When MnZr4Se8 (C2/m) is calculated with DFT (r2SCAN), the partial DOS of Mn 3d states at E$_{F}$ per eV and Mn atom is 0.20, the partial DOS of Zr 4d states at E$_{F}$ per eV and Zr atom is 0.78 and the partial DOS of Se 4p states at E$_{F}$ per eV and Se atom is 0.091. When HgSnPo (P4/nmm) is calculated with r²SCAN+rVV10, the partial DOS of Hg 5d states at E$_{F}$ per eV and Hg atom is 0.003, the partial DOS of Sn 5s states at E$_{F}$ per eV and Sn atom is 0.004, the partial DOS of Sn 5p states at E$_{F}$ per eV and Sn atom is 0.093 and the partial DOS of Po 6p states at E$_{F}$ per eV and Po atom is 0.024.